{"formula": "amorphous indium gallium zinc oxide with an atomic ratio of In:Ga:Zn = 3:2:1", "case": "O atom (bonded to 1 In and 2 Ga; 2.50 Å from the defect) at an O vacancy (charge +2; the missing O was bonded to 1 In and 2 Ga; nearest metals In at 1.9 Å, Ga at 2.2 Å, Ga at 2.7 Å, Ga at 3.4 Å and Ga at 3.5 Å)", "xc": "LAK on r2SCAN geometries", "remark": "such values missed their lab check; a learned potential made the glass; includes a lasting rearrangement of the glass", "NQCC C_Q for ¹⁷O [MHz]": 4.69}
{"formula": "one Se atom on free-standing h-BN monolayer with a four-atom pore (one N plus its three neighbours removed) lined by 6 substitutional O", "case": "where it comes down on the surface", "xc": "RPBE-D3(0) on r2SCAN+rVV10 geometries", "net spin magnetisation [μB]": 2}
{"formula": "cubic diamond (C)", "case": "substitutional rhenium (Re_C), charge state +1, 2 unpaired electrons, free-carrier scattering neglected, defect concentration 1 × 10²⁰ cm⁻³", "xc": "PBEsol (partly with r2SCAN force constants) + T-matrix and Boltzmann transport", "remark": "the same calculation in r2SCAN missed its lab check on dopants that give free carriers; leaves out scattering by the defect's spin or reorientation; from a small supercell, whose images affect the defect strongly", "κ_lat at 300 K with the defects modeled as pure mass disorder [W/(m·K)]": 494, "LTC at 300 K with the defect modelled solely by changes in interatomic force constants [W/(m·K)]": 689}
{"formula": "reaction of Mo(CH₃O)F₅ with CH₃OH to form Mo(CH₃O)₂F₄ and HF in the gas phase", "xc": "PW6B95-D3(BJ)//ωB97X-D3(BJ)", "remark": "the same calculation in ωB97M-V missed its lab check on activation energies", "activation enthalpy ΔH‡ at 298 K for the singlet pathway from isolated reactants [kJ/mol]": 36.2}
{"formula": "gaseous i-C3F7I", "case": "name: heptafluoro-2-iodopropane", "xc": "binary-encounter-Bethe (BEB) theory on G0W0 levels//ωB97X-D3(BJ)", "remark": "not checked against measurements", "⟨σ_ion v⟩ for Maxwellian electrons at kT_e = 2 eV [m³/s]": 2.1e-16, "⟨σ_ion v⟩ for Maxwellian electrons at kT_e = 3 eV [m³/s]": 1.9e-15, "⟨σ_ion v⟩ for Maxwellian electrons at kT_e = 5 eV [m³/s]": 1.4e-14, "⟨σ_ion v⟩ for Maxwellian electrons at kT_e = 10 eV [m³/s]": 8.6e-14}
{"formula": "gaseous As(iPr)3", "case": "name: triisopropylarsine", "xc": "binary-encounter-Bethe (BEB) theory on Hartree-Fock orbitals with an ωB97M-V threshold", "remark": "not checked against measurements", "total ionisation cross section σ_ion for 50 eV electrons [Å²]": 26.9, "total ionisation cross section σ_ion for 70 eV electrons [Å²]": 28.3, "total ionisation cross section σ_ion for 100 eV electrons [Å²]": 27.3, "total ionisation cross section σ_ion for 200 eV electrons [Å²]": 21.3, "total ionisation cross section σ_ion for 500 eV electrons [Å²]": 12.3, "total ionisation cross section σ_ion for 1000 eV electrons [Å²]": 7.43}
{"formula": "a-Ga-Zn-O (cation ratio Ga:Zn = 1:2)", "case": "Zn atom (with a share of the trapped electrons; neighbours O at 1.96, 2.01 and 2.16 Å; nearest metal Ga at 2.61 Å; 1.9 Å from the defect) at an O vacancy holding one H (charge -1; as H on metal; the missing O was bonded to 1 Ga and 3 Zn; nearest metals Ga at 1.7 Å, Zn at 1.9 Å, Zn at 2.1 Å, Zn at 2.3 Å and Ga at 3.5 Å)", "xc": "LAK on r2SCAN geometries", "remark": "such values missed their lab check; a learned potential made the glass; metals trap two of the electrons, and in HSE06 such forms are almost never as stable as charge +1", "⁶⁷Zn C_Q [MHz]": 19.5, "asymmetry ηQ of the quadrupole coupling tensor": 0.51}
{"formula": "monoclinic HfO2", "sg": "P21/c", "case": "Ti on Hf's site next to Zr on Hf's site, charge -1, spin 1/2, about C1 symmetry, nucleus: Zr with 7 O at 2.03 to 2.29 Å, part of the defect, 3.85 Å from the atom with the most spin", "xc": "HSE06 hybrid DFT", "Voronoi spin population of the atom [electrons]": 0.003, "d-projected spin magnetization within the atom's PAW sphere [electrons]": 0.003}
{"formula": "SiC", "sg": "No. 216", "case": "substitutional W on the Si site at the Si core of a Lomer dislocation, Burgers vector 1/2⟨110⟩, line along ⟨110⟩, glide plane (001), core structure: 5/7 ring, one defect per 12.3 Å of line", "xc": "dielectric-dependent r2SCAN hybrid on r2SCAN geometries", "remark": "the same calculation in r2SCAN missed its lab check in Si; the crystal between the cell's cores is strongly sheared", "binding energy to the dislocation (positive = attractive) for a mid-gap Fermi level, charge state +2 at the core and +1 in the bulk [eV]": 1.41}
{"formula": "α-Ga₂O₃ (R-3c) with Ce at 3.12% of the Ga positions and a dopant density of 1.3 × 10²¹ /cm³", "case": "periodic neutral impurities, r2SCAN lattice of the undoped host, spin-orbit coupling neglected", "xc": "TASK on r2SCAN geometries", "remark": "not checked against measurements; dopant states pin the Fermi level, so the carrier count is an estimate", "penetration of the Fermi level into the rigid conduction band of the undoped host filled with as many electrons [eV]": 0.349, "DOS at the Fermi level in the rigid-band approximation (undoped host, same electron density) [per eV per cm³]": 7.1e+20}
{"formula": "reaction CH₃OH* → CH₃* + OH* on Rh(211) precovered with 1.7 (EtCp) per nm²", "case": "surface cell area 1.78 nm²", "xc": "harmonic transition-state theory on r2SCAN+rVV10//rev-vdW-DF2", "remark": "the same calculation in rev-vdW-DF2 missed its lab check on clean surfaces' barriers; a lower path, on which other bonds change too, may exist; the slab's lower magnetic state isn't used", "log10 k_fwd (s⁻¹) at 200 °C": -3.8, "log10 k_fwd (s⁻¹) at 300 °C": -0.9, "log10 k_fwd (s⁻¹) at 400 °C": 1.2, "log10 of the reverse rate constant in s⁻¹ at 300 °C, per site at unit coverages": -11.1, "base-10 logarithm of the reaction probability per incident gas molecule at 300 °C, if not blocked by the layer": -9.3}
{"formula": "the reaction W(CO)6(g) + 2 (CH3)3CNH2(g) → W(s) + 11/4 CH3C(CH2)CH3(g) + 3 CO2(g) + N2(g)", "xc": "r2SCAN+rVV10//rev-vdW-DF2", "remark": "this method missed its lab check, putting depositions too far uphill", "ΔE_rxn (electronic) [eV]": -0.05, "reaction free energy at 200 °C with each gas at 1 bar [eV]": -2.66, "reaction free energy at 300 °C with each gas at 1 bar [eV]": -3.16, "reaction free energy at 400 °C with each gas at 1 bar [eV]": -3.65}
{"formula": "bare Cu(100)", "case": "ordered monolayer of the carboxylic acid C7H5F9O2 (R-COOH → RCOO* + ½ H2, R = 1H,1H,2H,2H-perfluorohexyl), 2.63 molecules per nm², 1 per cell", "xc": "rev-vdW-DF2", "remark": "not checked against measurements", "monolayer formation energy per molecule from the uncoated substrate and the vapor (negative values favorable) [eV]": -1.29, "ΔE_rxn per unit area (vs uncoated surface + gas, negative if exothermic) [eV/nm²]": -3.4, "bare-surface work function Φ0 [eV]": 4.81}
{"formula": "Ta₂N", "sg": "No. 162", "case": "S at a vacancy trap on the Ta sublattice, S in V_Ta (5 Ta, 1 N nearby), displaced host N, solution energy with vacancy formation, S from H₂S, H₂ released, μ_Ta = elemental Ta", "xc": "RPBE on rescaled r2SCAN geometries", "remark": "not checked against measurements", "solution energy E_sol excluding zero-point energy [eV]": 2.62, "solution energy including r2SCAN zero-point energy [eV]": 2.56}
{"formula": "WC", "sg": "No. 187", "case": "interstitial boron atom (Bᵢ), B₂H₆ and H₂ partial pressures of 1 bar each, compound formation neglected", "xc": "PBEsol on rescaled r2SCAN geometries", "remark": "not checked against measurements", "log₁₀ solubility of B (B/host atomic ratio) at 100 °C": -3.4}
{"formula": "Ga₂O₃ with an amorphous structure", "case": "Ga atom (bonded to 4 O; 3.41 Å from the defect) at an O vacancy holding two H (charge 0; as two H on metals; the missing O was bonded to 3 Ga; nearest metals Ga at 1.9 Å, Ga at 2.2 Å, Ga at 2.6 Å, Ga at 2.7 Å and Ga at 2.9 Å)", "xc": "r2SCAN meta-GGA", "remark": "not checked against measurements; a learned potential made the glass; with the core hole its sign may differ", "Ga 1s binding energy shift in the initial-state approximation, relative to the Ga mean in the pristine film [eV]": 0.08, "defect-induced initial-state shift in the Ga 1s binding energy of the same atom [eV]": -0.04}
{"formula": "clean Mo(110)", "case": "surface Mo atom (bonded to H and 10 Mo, and to Si of the adsorbate; level with the adsorbate-free surface's top heavy atom; one of 2 alike) beside intact adsorbed SiH3(NMe2), 0.89 nm⁻² coverage", "xc": "r2SCAN on r2SCAN+rVV10 geometries", "remark": "at best metastable, as a reacted form is lower", "Q_Bader of Mo (ground state) [e]": 0.13, "QTAIM charge of Mo in the presence of the core hole, including the hole's charge [e]": -0.35}
{"formula": "interstitial O near the SiO₂/Si₀.₇₅Ge₀.₂₅(001) interface, with the Si₀.₇₅Ge₀.₂₅ strained to Si", "case": "1.9 Å into amorphous SiO₂ from interface 1, bonded to 1 Ge + 2 Si at charge +1 and to 2 Si at charge -2", "xc": "HISS", "remark": "one site in one model; shallow levels aren't counted", "charge state stable throughout the band gap of Si₀.₇₅Ge₀.₂₅ [e]": 0.00}
{"formula": "the gas-phase reaction Hf(N(CH3)2)3Cp + cyclo[NHSiH2NHSiH2] → Hf(NHSiH2NHSiH2(cyclo[CHCHCHCHCH]))(N(CH3)2)3", "case": "second reactant: a molecular model of a silazane ring of two Si; surface modeled: silicon nitride", "xc": "ωB97X-D3(BJ)", "remark": "a structure keeps a stray imaginary mode", "length of the reacting Si–N bond in the second reactant [angstrom]": 1.73, "MBO of the reacting Si–N bond in reactant 2": 1.05, "Hirshfeld charge of the reacting Si atom in the second reactant [e]": 0.42}
{"formula": "hydroxylated h-La₂O₃(0001) with 10.0 OH/nm²", "case": "reaction OH* + MeOH → OMe* + H2O (surface group's replacement), 1.20 nm² surface cell", "xc": "HSE06-D3(BJ)//r2SCAN+rVV10", "remark": "not checked against measurements", "energy of adsorption before reaction, with negative values for bound states [eV]": -1.08, "E(separated products) − E(separated reactants) [eV]": -0.13, "product-complex energy relative to the separated reactants (products adsorbed, not yet desorbed) [eV]": -0.50, "product desorption energy [eV]": 0.37}
{"formula": "MgO", "sg": "No. 225", "case": "oxygen interstitial (Oᵢ), net magnetization 1 μB (q = +1), 0 μB (q = 0)", "xc": "HISS", "remark": "such values missed their lab check", "reorganization energy in charge state +1, from the optimized geometry of charge state 0 [eV]": 1.36, "HR factor, q = +1, starting at the q = 0 geometry": 27, "effective harmonic phonon energy of the q = +1 potential energy curve in the +1/0 configuration coordinate diagram [meV]": 42, "reorganization energy in charge state 0, from the optimized geometry of charge state +1 [eV]": 1.79, "HR factor, q = 0, starting at the q = +1 geometry": 24, "effective harmonic phonon energy of the q = 0 potential energy curve in the +1/0 configuration coordinate diagram [meV]": 70}
{"formula": "wurtzite Al₀.₆₇Sc₀.₃₃N(0001) capacitor with short-circuited Ir(111) electrodes", "case": "8 cation planes thick, ordered alloy with zigzag chains of the rarer cation, fcc Ir strained to fit the film, abrupt single-domain model, polarized from bottom to top, with one N vacancy in the outermost layer at the top interface, one per 55 Å², neutral cell, planes counted from the interface that the polarization points away from", "xc": "r2SCAN+rVV10", "remark": "not checked against measurements", "mean cation Bader charge q_Bader in cation plane 7 [e]": 2.22, "mean cation Bader charge q_Bader in cation plane 8 [e]": 2.11}
{"formula": "germanium (100) surface (2×1) whose dimers each carry one hydrogen atom and one OH group, with all the groups on the same side of the row", "case": "Zr atom (in Cl3Zr; bonded to 3 Cl, and to 2 O of the surface) of the adsorbed product of the step O-H* + ZrCl4 → O-ZrCl3* + HCl, 0.78 nm⁻² coverage", "xc": "HSE06 ΔSCF on r2SCAN+rVV10 geometries", "remark": "not checked against measurements; the product may have lower forms; less sure, as electrons probably drifted into a level that the hole pulls down; less sure for a transition metal in a compound", "XPS chemical shift of Zr 3d5/2 vs. Zr bonded to 4 Cl in ZrCl₄(g) [eV]": -2.83}
{"formula": "AlN(0001), with three F for every four top Al atoms", "case": "surface Al atom (bonded to 3 N, and to S of the adsorbate; 1.7 Å below the adsorbate-free surface's top heavy atom) beside intact adsorbed H2S, coverage 1.00 per nm²", "xc": "PBEsol ΔSCF on r2SCAN+rVV10 geometries", "remark": "its lab check passed, but had no case like this; the slab has an unscreened polarization field; the slab's own field lowers the top's lines by roughly 0.55 eV against the substrate's; a bond of the surface opens", "EB(Al 2p3/2) − EB(substrate Al 2p3/2) [eV]": 0.14}